Simulation summary

Within HISS, cubic IrGe (iridium germanide) (space group P2<sub>1</sub>3) is found to have an electronic density of states near the Fermi level (within about 0.2 eV) of 0.102 states/eV per atom. Within LDA, hexagonal intermetallic Ti<sub>3</sub>IrAgIn<sub>3</sub> (space group P-6) (remark: doubtful: the average over energy may be far from the value at the Fermi level itself, and can even change the other way) is found to have an electronic density of states near the Fermi level (within about 0.2 eV) of 0.804 states/eV per atom. cubic intermetallic Mg<sub>3</sub>Ga (space group Pm-3m) was studied in HSE06, where its electronic density of states near the Fermi level (within about 0.2 eV) equals 0.316 states/eV per atom and its average Fermi velocity equals 12.03 10⁵ m/s. Within PBEsol, hexagonal intermetallic ZrAuCu<sub>4</sub> (space group P6/mmm) is found to have an electronic density of states near the Fermi level (within about 0.2 eV) of 0.515 states/eV per atom, a Voigt–Reuss–Hill shear modulus of 51.32 GPa, a Young's modulus E in the Hill approximation of 138.5 GPa, a c<sub>11</sub> of 241.5 GPa, a c<sub>12</sub> of 122.7 GPa and a c<sub>13</sub> of 117.0 GPa.